First-principles data

rev-vdW-DF2 predicts that an ordered monolayer of the amine C8H19N (R-NH2 → RNH2*, R = octyl) on pristine m-HfO2(-111) (packing density 2.29 molecules/nm², 1 per supercell) (remark: this kind of calculation missed its lab check) has a d_SAM (top uncoated-surface atom to top adsorbate atom, excl. H) of 5.0 Å.
rev-vdW-DF2 predicts that an ordered monolayer of the alcohol C12H26O (R-OH → RO* + H*, R = dodecyl, H* on a surface anion) on bare Cu2O(111) surface (packing density 4.84 molecules/nm², 3 per supercell) (remark: this kind of calculation missed its lab check; a non-stoichiometric surface may be more stable; not every molecule is bonded to the surface; protons moved, so the layer isn't quite the equation's product; includes a rearrangement of the surface) has a d_SAM (top uncoated-surface atom to top adsorbate atom, excl. H) of 14.3 Å.
rev-vdW-DF2 predicts that an ordered monolayer of the phosphonic acid C10H6F17O3P (R-PO(OH)2 → RPO3H* + H*, R = 1H,1H,2H,2H-perfluorodecyl, H* on a surface anion) on bare α-Al2O3(0001) (3.41 molecules per nm², 2 per cell) (remark: this kind of calculation missed its lab check; protons moved, so the layer isn't quite the equation's product; includes a rearrangement of the surface) has a d_SAM (top uncoated-surface atom to top adsorbate atom, excl. H) of 15.0 Å.
rev-vdW-DF2 gives an ordered monolayer of the thiol C12H26S (R-SH → RS* + ½ H2, R = dodecyl) on unmodified tungsten (110) (packing density 3.54 molecules/nm², 1 per supercell) (remark: this kind of calculation missed its lab check) a d_SAM (top uncoated-surface atom to top adsorbate atom, excl. H) of 12.1 Å.
rev-vdW-DF2 gives an ordered monolayer of the carboxylic acid C19H38O2 (R-COOH → RCOO* + ½ H2, R = octadecyl) on bare Cu(100) (3.94 molecules per nm², 1 per cell) (remark: this kind of calculation missed its lab check) a d_SAM (top uncoated-surface atom to top adsorbate atom, excl. H) of 17.8 Å.
rev-vdW-DF2 predicts that an ordered monolayer of the alkyne C8H6 (R-C≡CH → RCC* + ½ H2, R = phenyl) on unmodified molybdenum (110) (packing density 4.77 molecules/nm², 2 per supercell) (remark: this kind of calculation missed its lab check) has a d_SAM (top uncoated-surface atom to top adsorbate atom, excl. H) of 6.0 Å.
rev-vdW-DF2 predicts that an ordered monolayer of the phosphonic acid C11H25O4P (R-PO(OH)2 → RPO3H* + H*, R = 11-hydroxyundecyl, H* on a surface anion) on clean (101) facet of anatase-phase TiO2 (packing density 2.58 molecules/nm², 1 per supercell) (remark: this kind of calculation missed its lab check) has a d_SAM (top uncoated-surface atom to top adsorbate atom, excl. H) of 8.9 Å.
rev-vdW-DF2 gives an ordered monolayer of the phosphonic acid C10H6F17O3P (R-PO(OH)2 → RPO3H* + ½ H2, R = 1H,1H,2H,2H-perfluorodecyl) on bare TiN(100) surface (packing density 3.74 molecules/nm², 2 per supercell) (remark: this kind of calculation missed its lab check) a d_SAM (top uncoated-surface atom to top adsorbate atom, excl. H) of 16.4 Å.
rev-vdW-DF2 gives an ordered monolayer of the phosphonic acid C12H27O3P (R-PO(OH)2 → RPO3* + H2, R = dodecyl) on unmodified gold (111) (packing density 4.58 molecules/nm², 1 per supercell) (remark: this kind of calculation missed its lab check; without the herringbone reconstruction) a d_SAM (top uncoated-surface atom to top adsorbate atom, excl. H) of 15.1 Å.
rev-vdW-DF2 predicts that an ordered monolayer of the phosphonic acid C7H9O3P (R-PO(OH)2 → RPO3H* + H*, R = benzyl, H* on a surface anion) on bare wurtzite ZnO(10-10) (packing density 3.98 molecules/nm², 2 per supercell) (remark: this kind of calculation missed its lab check; protons moved, so the layer isn't quite the equation's product) has a d_SAM (top uncoated-surface atom to top adsorbate atom, excl. H) of 7.2 Å.
rev-vdW-DF2 predicts that an ordered monolayer of the thiol C6H5F9S (R-SH → RS* + H*, R = 1H,1H,2H,2H-perfluorohexyl, H* on a surface anion) on pristine m-WO3(001) (packing density 3.69 molecules/nm², 2 per supercell) (remark: this kind of calculation missed its lab check; protons moved, so the layer isn't quite the equation's product) has a d_SAM (top uncoated-surface atom to top adsorbate atom, excl. H) of 8.0 Å.
rev-vdW-DF2 predicts that an ordered monolayer of the aminosilane C12H29NSi (O-H* + R-SiMe2(NMe2) → O-SiMe2R* + HNMe2, R = octyl) on α-quartz SiO2(0001) surface with a geminal silanol density of 9.7 nm⁻² (packing density 1.95 molecules/nm², 2 per supercell) (remark: this kind of calculation missed its lab check) has a d_SAM (top uncoated-surface atom to top adsorbate atom, excl. H) of 6.5 Å.
rev-vdW-DF2 predicts that an ordered monolayer of the carboxylic acid C12H24O2 (R-COOH → RCOO* + ½ H2, R = undecyl) on unmodified cobalt (0001) (packing density 4.76 molecules/nm², 1 per supercell) (remark: this kind of calculation missed its lab check) has a d_SAM (top uncoated-surface atom to top adsorbate atom, excl. H) of 14.8 Å.
rev-vdW-DF2 predicts that an ordered monolayer of the thiol C10H5F17S (R-SH → RS* + ½ H2, R = 1H,1H,2H,2H-perfluorodecyl) on unmodified ruthenium (0001) (packing density 2.65 molecules/nm², 1 per supercell) (remark: this kind of calculation missed its lab check) has a d_SAM (top uncoated-surface atom to top adsorbate atom, excl. H) of 11.8 Å.